We ran DFT-r2SCAN on Hf2TiNbC4 (space group P2/m) and found that its bare conduction-electron plasma energy Ep is 5.24 eV, its energy of the lowest-lying plasmon is 22.17 eV, its αs (opaque sample) is 53 %, its visible light transmission (VLT) through a 10 nm film is 31 %, its width of the hyperbolic region is 0.00 eV and its avg. Im ε_inter for λ from 800 to 2500 nm is 7.1. We ran DFT-r2SCAN on ZrNbGe (space group P4/nmm) and found that its bare conduction-electron plasma energy Ep is 4.19 eV, its minimum unscreened plasma energy over polarizations is 2.74 eV, its energy of the lowest-lying plasmon is 18.06 eV, its αs (opaque sample) is 44 %, its visible light transmission (VLT) through a 10 nm film is 23 % and its width of the hyperbolic region is 0.00 eV. We ran DFT-r2SCAN on ZrPdAg (space group P6_3/mmc) and found that its bare conduction-electron plasma energy Ep is 4.78 eV, its minimum unscreened plasma energy over polarizations is 3.81 eV, its energy of the lowest-lying plasmon is 10.08 eV, its −ε′/ε″ (633 nm) is 0.48, its αs (opaque sample) is 39 % and its visible light transmission (VLT) through a 10 nm film is 45 %. When Na2PdH2 (space group I4/mmm) is calculated with DFT-r2SCAN, the bare conduction-electron plasma energy Ep is 1.71 eV, the minimum unscreened plasma energy over polarizations is 0.55 eV, the energy of the lowest-lying plasmon is 0.46 eV, the onset of interband transitions is 0.65 eV, the extent of the optically clear region above the plasmon energy is 0.19 eV and the −ε′/ε″ (633 nm) is 0.50. We ran DFT-r2SCAN on RuIr4Ga5 (space group P4/mmm) and found that its bare conduction-electron plasma energy Ep is 4.94 eV, its minimum unscreened plasma energy over polarizations is 4.58 eV, its energy of the lowest-lying plasmon is 20.11 eV, its αs (opaque sample) is 46 %, its visible light transmission (VLT) through a 10 nm film is 30 % and its width of the hyperbolic region is 0.00 eV. We ran DFT-r2SCAN on ZrPd8Al2 (space group Immm) and found that its bare conduction-electron plasma energy Ep is 4.21 eV, its minimum unscreened plasma energy over polarizations is 3.67 eV, its αs (opaque sample) is 41 %, its visible light transmission (VLT) through a 10 nm film is 22 %, its width of the hyperbolic region is 0.00 eV and its avg. Im ε_inter for λ from 800 to 2500 nm is 33. When Sc5Pd6Ga (space group Immm) is calculated with DFT-r2SCAN, the bare conduction-electron plasma energy Ep is 4.57 eV, the minimum unscreened plasma energy over polarizations is 3.97 eV, the energy of the lowest-lying plasmon is 11.56 eV, the −ε′/ε″ (633 nm) is 0.62, the αs (opaque sample) is 38 % and the visible light transmission (VLT) through a 10 nm film is 52 %. We ran DFT-r2SCAN on Ta6NbRu5 (space group Immm) and found that its bare conduction-electron plasma energy Ep is 3.81 eV, its minimum unscreened plasma energy over polarizations is 3.25 eV, its energy of the lowest-lying plasmon is 16.17 eV, its αs (opaque sample) is 40 %, its visible light transmission (VLT) through a 10 nm film is 15 % and its width of the hyperbolic region is 0.00 eV. When NiCuSn2 (space group P-3m1) is calculated with DFT-r2SCAN, the bare conduction-electron plasma energy Ep is 7.07 eV, the minimum unscreened plasma energy over polarizations is 5.89 eV, the energy of the lowest-lying plasmon is 14.82 eV, the −ε′/ε″ (633 nm) is 0.24, the αs (opaque sample) is 31 % and the visible light transmission (VLT) through a 10 nm film is 19 %. We ran DFT-r2SCAN on Sr2Rh5Zn12 (space group R-3m) and found that its bare conduction-electron plasma energy Ep is 2.61 eV, its minimum unscreened plasma energy over polarizations is 2.48 eV, its energy of the lowest-lying plasmon is 12.43 eV, its −ε′/ε″ (633 nm) is 0.23, its αs (opaque sample) is 38 % and its visible light transmission (VLT) through a 10 nm film is 26 %. When TaRuB (space group Pmma) is calculated with DFT-r2SCAN, the bare conduction-electron plasma energy Ep is 3.63 eV, the minimum unscreened plasma energy over polarizations is 1.56 eV, the αs (opaque sample) is 45 %, the visible light transmission (VLT) through a 10 nm film is 15 %, the width of the hyperbolic region is 0.00 eV and the avg. Im ε_inter for λ from 800 to 2500 nm is 24. When Hf2TiPt (space group P4/mmm) is calculated with DFT-r2SCAN, the bare conduction-electron plasma energy Ep is 3.35 eV, the minimum unscreened plasma energy over polarizations is 3.22 eV, the energy of the lowest-lying plasmon is 12.93 eV, the −ε′/ε″ (633 nm) is 0.21, the αs (opaque sample) is 41 % and the visible light transmission (VLT) through a 10 nm film is 26 %. When YZn12 (space group I4/mmm) is calculated with DFT-r2SCAN, the bare conduction-electron plasma energy Ep is 5.91 eV, the minimum unscreened plasma energy over polarizations is 5.12 eV, the energy of the lowest-lying plasmon is 12.29 eV, the αs (opaque sample) is 32 %, the visible light transmission (VLT) through a 10 nm film is 10 % and the width of the hyperbolic region is 0.00 eV. We ran DFT-r2SCAN on ScHfSi2 (space group Amm2) and found that its bare conduction-electron plasma energy Ep is 3.58 eV, its minimum unscreened plasma energy over polarizations is 2.78 eV, its energy of the lowest-lying plasmon is 17.67 eV, its αs (opaque sample) is 49 %, its visible light transmission (VLT) through a 10 nm film is 28 % and its width of the hyperbolic region is 0.00 eV. When BaPdAl (space group Pbcm) is calculated with DFT-r2SCAN, the bare conduction-electron plasma energy Ep is 2.82 eV, the minimum unscreened plasma energy over polarizations is 1.64 eV, the energy of the lowest-lying plasmon is 8.79 eV, the −ε′/ε″ (633 nm) is 0.24, the αs (opaque sample) is 44 % and the visible light transmission (VLT) through a 10 nm film is 29 %. When TiFe2Zn (space group P4/mmm) is calculated with DFT-r2SCAN, the bare conduction-electron plasma energy Ep is 4.55 eV, the minimum unscreened plasma energy over polarizations is 4.02 eV, the energy of the lowest-lying plasmon is 15.50 eV, the αs (opaque sample) is 40 %, the visible light transmission (VLT) through a 10 nm film is 19 % and the width of the hyperbolic region is 0.00 eV. We ran DFT-r2SCAN on Ca2MgAu4Si3 (space group P-4m2) and found that its bare conduction-electron plasma energy Ep is 5.28 eV, its minimum unscreened plasma energy over polarizations is 5.06 eV, its energy of the lowest-lying plasmon is 13.82 eV, its −ε′/ε″ (633 nm) is 0.32, its αs (opaque sample) is 39 % and its visible light transmission (VLT) through a 10 nm film is 41 %. When TiMnCoGa (space group Pmmm) is calculated with DFT-r2SCAN, the bare conduction-electron plasma energy Ep is 2.01 eV, the minimum unscreened plasma energy over polarizations is 1.74 eV, the energy of the lowest-lying plasmon is 17.42 eV, the αs (opaque sample) is 43 %, the visible light transmission (VLT) through a 10 nm film is 18 % and the width of the hyperbolic region is 0.00 eV. We ran DFT-r2SCAN on V3Ru2Rh (space group P4/mmm) and found that its bare conduction-electron plasma energy Ep is 4.99 eV, its minimum unscreened plasma energy over polarizations is 4.49 eV, its energy of the lowest-lying plasmon is 10.77 eV, its αs (opaque sample) is 36 %, its visible light transmission (VLT) through a 10 nm film is 16 % and its width of the hyperbolic region is 0.00 eV. We ran DFT-r2SCAN on Ba2LuCmO6 (space group Fm-3m) and found that its bare conduction-electron plasma energy Ep is 2.44 eV, its energy of the lowest-lying plasmon is 1.14 eV, its extent of the optically clear region above the plasmon energy is 0.04 eV, its αs (opaque sample) is 74 %, its visible light transmission (VLT) through a 10 nm film is 85 % and its avg. Im ε_inter for λ from 800 to 2500 nm is 1.8. We ran DFT-r2SCAN on Cu3Au2Zn3 (space group Pmmm) and found that its bare conduction-electron plasma energy Ep is 8.74 eV, its minimum unscreened plasma energy over polarizations is 8.63 eV, its −ε′/ε″ (633 nm) is 2.8, its αs (opaque sample) is 18 %, its visible light transmission (VLT) through a 10 nm film is 42 % and its width of the hyperbolic region is 0.00 eV. When In7Sn5 (space group Pmm2) is calculated with DFT-r2SCAN, the bare conduction-electron plasma energy Ep is 7.64 eV, the minimum unscreened plasma energy over polarizations is 7.25 eV, the energy of the lowest-lying plasmon is 11.93 eV, the −ε′/ε″ (633 nm) is 1.9, the αs (opaque sample) is 12 % and the visible light transmission (VLT) through a 10 nm film is 12 %. When YNiSn (space group Pnma) is calculated with DFT-r2SCAN, the bare conduction-electron plasma energy Ep is 3.53 eV, the minimum unscreened plasma energy over polarizations is 3.12 eV, the energy of the lowest-lying plasmon is 14.87 eV, the αs (opaque sample) is 50 %, the visible light transmission (VLT) through a 10 nm film is 34 % and the width of the hyperbolic region is 0.00 eV. We ran DFT-r2SCAN on Zr3NbAl12 (space group P4mm) and found that its bare conduction-electron plasma energy Ep is 3.84 eV, its minimum unscreened plasma energy over polarizations is 2.75 eV, its energy of the lowest-lying plasmon is 16.67 eV, its αs (opaque sample) is 44 %, its visible light transmission (VLT) through a 10 nm film is 18 % and its width of the hyperbolic region is 0.00 eV. We ran DFT-r2SCAN on Rh2ZnGa2 (space group P4/mbm) and found that its bare conduction-electron plasma energy Ep is 5.44 eV, its minimum unscreened plasma energy over polarizations is 4.36 eV, its energy of the lowest-lying plasmon is 17.18 eV, its αs (opaque sample) is 44 %, its visible light transmission (VLT) through a 10 nm film is 33 % and its width of the hyperbolic region is 0.00 eV. When Sc4RuCu2In (space group R-3m) is calculated with DFT-r2SCAN, the bare conduction-electron plasma energy Ep is 4.01 eV, the minimum unscreened plasma energy over polarizations is 3.49 eV, the energy of the lowest-lying plasmon is 12.85 eV, the αs (opaque sample) is 44 %, the visible light transmission (VLT) through a 10 nm film is 30 % and the width of the hyperbolic region is 0.00 eV. When Ta2WRh9 (space group P4/mmm) is calculated with DFT-r2SCAN, the bare conduction-electron plasma energy Ep is 5.23 eV, the minimum unscreened plasma energy over polarizations is 4.98 eV, the energy of the lowest-lying plasmon is 10.01 eV, the αs (opaque sample) is 37 %, the visible light transmission (VLT) through a 10 nm film is 8 % and the width of the hyperbolic region is 0.00 eV. We ran DFT-r2SCAN on La2Ir4ZnAs3 (space group P-4m2) and found that its bare conduction-electron plasma energy Ep is 3.12 eV, its minimum unscreened plasma energy over polarizations is 2.15 eV, its energy of the lowest-lying plasmon is 15.27 eV, its αs (opaque sample) is 50 %, its visible light transmission (VLT) through a 10 nm film is 26 % and its width of the hyperbolic region is 0.00 eV. We ran DFT-r2SCAN on Ca2CuIn3 (space group Cm) and found that its bare conduction-electron plasma energy Ep is 4.00 eV, its minimum unscreened plasma energy over polarizations is 3.48 eV, its energy of the lowest-lying plasmon is 11.49 eV, its −ε′/ε″ (633 nm) is 0.20, its αs (opaque sample) is 40 % and its visible light transmission (VLT) through a 10 nm film is 22 %. We ran DFT-r2SCAN on PdBe12 (space group I4/mmm) and found that its bare conduction-electron plasma energy Ep is 4.03 eV, its minimum unscreened plasma energy over polarizations is 3.68 eV, its energy of the lowest-lying plasmon is 19.36 eV, its αs (opaque sample) is 47 %, its visible light transmission (VLT) through a 10 nm film is 29 % and its width of the hyperbolic region is 0.00 eV. We ran DFT-r2SCAN on LaNi3Cu2 (space group P6/mmm) and found that its bare conduction-electron plasma energy Ep is 3.78 eV, its minimum unscreened plasma energy over polarizations is 3.18 eV, its energy of the lowest-lying plasmon is 8.81 eV, its −ε′/ε″ (633 nm) is 0.26, its αs (opaque sample) is 39 % and its visible light transmission (VLT) through a 10 nm film is 24 %. We ran DFT-r2SCAN on YbNiAl2 (space group Cmcm) and found that its bare conduction-electron plasma energy Ep is 3.24 eV, its minimum unscreened plasma energy over polarizations is 2.92 eV, its energy of the lowest-lying plasmon is 15.29 eV, its −ε′/ε″ (633 nm) is 0.12, its αs (opaque sample) is 41 % and its visible light transmission (VLT) through a 10 nm film is 28 %.